{"formula": "Ge6SSe2Te3", "sg": "P1, triclinic", "case": "v(Te)^{0} defect (site 1 of 3), 24-atom simulation cell", "xc": "SCAN+rVV10", "theoretical gap between filled and empty levels [eV]": 0.045}